Calculated properties

r²SCAN+U predicts that O'3-sodium nickelate (gap: own, wavelength: 589, thickness: 500) has a computed energy of the absorption threshold above the fundamental gap of 0.33 eV, a computed Kane energy EP of the lowest direct interband transition of 0.09 eV, a 589 nm refractive index of 3.18 and a Δn at 589 nm of 1.906.

DFT-r2SCAN predicts that rhombohedral ordered Ga0.5Al0.5Sb (space group R3m) (gap: own, wavelength: 589, thickness: 500) has a computed energy of the absorption threshold above the fundamental gap of 0.10 eV, a computed Kane energy EP of the lowest direct interband transition of 8.44 eV, a 589 nm refractive index of 4.17 and a Δn at 589 nm of 0.028.